Calculated properties

Q: What does HSE06 hybrid DFT give for rhombohedral AuRhSe2 [R-3m, No. 166] (remark: doubtful: two programs disagree under PBEsol)?
A: The cell volume per atom is 21.9 Å³/atom.

Q: What does HSE06 hybrid DFT give for In3Al3NP5 [P3m1] (at 1.5 GPa)?
A: The cell volume per atom is 20.9 Å³/atom.

Task: estimate the HSE06 hybrid DFT result for TaP [I41md] (-1.6% biaxial strain in the (001) plane).
Answer: cell volume per atom 15.3 Å³/atom

Q: What does GAM give for monoclinic Ba2YZrO6 [C2/m, No. 12] (ε_biax = -2.4% in the (001) plane)?
A: The cell volume per atom is 16.0 Å³/atom.

Q: What does HSE06+D3(BJ) give for W2Mo2S7Se [P3m1] (-0.75% biaxial strain in the (0001) plane)?
A: The cell volume per atom is 16.7 Å³/atom.

Task: estimate the HISS result for orthorhombic TaSi [Cmcm, No. 63].
Answer: cell volume per atom 14.9 Å³/atom

Task: estimate the r2SCAN+SOC result for hexagonal MoPd5 [P-62m, No. 189].
Answer: cell volume per atom 14.8 Å³/atom

Q: What does r2SCAN meta-GGA give for HfNb3Si2C6 [P3m1]?
A: The cell volume per atom is 13.2 Å³/atom.